First-principles data

monoclinic PtSnHfSe₆ (Cm) by TASK => theoretical smallest direct gap 1.559 eV